[r2SCAN] Ca3La2Sb3O14 [C2/m, no. 12]: electric field gradient Vzz at La = 12.6 ×10²¹ V/m², ηQ(La) = 0.98, magnitude of CQ(La) = 62.9 MHz, La NQR frequency ν_NQR (highest line) = 12.1 MHz
[r2SCAN] Ca2RuInN [P4/mmm]: CIE L* = 85, a* (CIELAB colour) = 0.00, CIELAB yellow-blue coordinate b* = 1, chroma (C*ab) = 1
[r2SCAN] Pu2H3Cl [P-3m1, no. 164]: real part ε1 of the complex permittivity for 633 nm light = 5.9, ε″(633 nm) = 8.2
[r2SCAN] Ca2Au4Zn3Al [P-4m2]: mean Bader basin volume V_Bader of Ca = 14.6 Å3, mean Bader basin volume V_Bader of Au = 28.9 Å3, mean Bader basin volume V_Bader of Zn = 15.4 Å3, mean Bader basin volume V_Bader of Al = 10.1 Å3
[r2SCAN+rVV10] Na4CaGe2Se6 [C2, no. 5]: average electron effective mass = 0.72 mₑ
[r2SCAN] Y2CuAu4Al3 [P-4m2, no. 115]: yttrium 4d density of states at the Fermi energy per eV per yttrium atom = 1.06, copper 3d density of states at the Fermi energy per eV per copper atom = 0.15, gold 5d density of states at the Fermi energy per eV per gold atom = 0.10, aluminum 3p density of states at the Fermi energy per eV per aluminum atom = 0.55
[r2SCAN] Mg2Zr3TiC2 [P3m1]: Zr 4d electron count per atom (filled states) = 3.0, centre of gravity of the occupied Zr 4d states with respect to the Fermi energy = -2.14 eV, Ti 3d electron count per atom (filled states) = 2.8, centre of gravity of the occupied Ti 3d states with respect to the Fermi energy = -1.81 eV, C 2p electron count per atom (filled states) = 3.3, centre of gravity of the occupied C 2p states with respect to the Fermi energy = -3.28 eV
[r2SCAN] Ni3AuN [Pm-3m]: magnetization M = 0.17 μB/atom
[r2SCAN+rVV10] Tl2Ce2PaS6 [C2/m, no. 12]: volume = 30.0 Å^3/atom
[r2SCAN] CaPd8Al4 [I4/mmm, no. 139]: calcium 3d density of states at the Fermi energy per eV per calcium atom = 0.18, palladium 4d density of states at the Fermi energy per eV per palladium atom = 0.19, aluminum 3p density of states at the Fermi energy per eV per aluminum atom = 0.34
[r2SCAN+rVV10] Ag5Br4F2 [C2/m, no. 12]: nearest-neighbour bond length d(Ag–F) = 2.16 Å, nearest-neighbour bond length d(Ag–Br) = 2.64 Å
[r2SCAN + SOC] Ca3Rh2H12 [P-3m1, no. 164]: valence-band spin splitting = 0.00 meV, spin-splitting parameter α of the valence band = 0.00 eV Å, spin splitting of the conduction band = 0.00 meV, CB spin-splitting coefficient α = 0.00 eV Å
[r2SCAN] ThCoGa4 [Cmcm, no. 63]: Ga 4s electron count per atom (filled states) = 1.1, centre of gravity of the occupied Ga 4s states with respect to the Fermi energy = -6.38 eV, Ga 4p electron count per atom (filled states) = 2.0, centre of gravity of the occupied Ga 4p states with respect to the Fermi energy = -3.40 eV
[r2SCAN+U] GaCrSbO6 [P4_2nm, no. 102]: bulk modulus B = 230 GPa
[r2SCAN] Ba6Rh2PBr3 [C2/m, no. 12]: r2SCAN band gap without spin-orbit coupling = 1.15 eV
[r2SCAN] ScNbPd2Sn2 [Pmn2_1, no. 31]: ratio of bulk to shear moduli (K/G) = 2.23, vl = 5.05 km/s, transverse sound velocity = 2.67 km/s, mean sound velocity vm = 2.99 km/s, Debye temperature (ΘD) = 324 K, minimum lattice thermal conductivity κ_min = 0.77 W/m·K
[r2SCAN] MoPd2Au [R3m, no. 160]: mean Bader charge on molybdenum atoms = 0.62 e, mean Bader charge on palladium atoms = -0.25 e, mean Bader charge on gold atoms = -0.12 e
[r2SCAN+rVV10] In2Sn2Bi [I4/mmm]: mean Bader basin volume V_Bader of In = 25.5 Å3, mean Bader basin volume V_Bader of Sn = 27.3 Å3, mean Bader basin volume V_Bader of Bi = 32.0 Å3
[r2SCAN+rVV10] MnTi2S6 [C2/m, no. 12]: ΘCW = 68 K
[r2SCAN+rVV10] NaAuI2 [R-3m, no. 166]: Au 5d electron count per atom (filled states) = 9.7, normalized first moment of the occupied Au 5d projected density of states about the VBM = -1.95 eV, I 5p electron count per atom (filled states) = 5.5, normalized first moment of the occupied I 5p projected density of states about the VBM = -1.73 eV
[r2SCAN+rVV10] Ba3Al2Te6 [C2/c, no. 15]: elastic tensor component C44 = 10.4 GPa, elastic tensor component C55 = 14.8 GPa, elastic tensor component C66 = 9.6 GPa, elastic tensor component C15 = -1.0 GPa, elastic tensor component C25 = 0.1 GPa, elastic tensor component C35 = -2.6 GPa
[r2SCAN] Ti2V [P2_1/m, no. 11]: magnetization M = 0.00 μB/atom
[r2SCAN] Ba(NH3)(BH4)2 [Pnma, no. 62]: ratio of bulk to shear moduli (K/G) = 1.82, vl = 3.75 km/s, transverse sound velocity = 2.12 km/s, mean sound velocity vm = 2.35 km/s, Debye temperature (ΘD) = 328 K, minimum lattice thermal conductivity κ_min = 0.97 W/m·K
[r2SCAN] Ca2RhAg [P4/mmm]: unscreened Drude plasma energy = 4.21 eV, lowest principal unscreened plasma frequency = 3.97 eV, energy of the lowest plasmon mode = 10.45 eV, localized surface plasmon resonance quality factor −ε1/ε2 at 633 nm = 1.2, solar absorptivity of the opaque material = 30 %, luminous transmittance of a 10 nm thick film = 40 %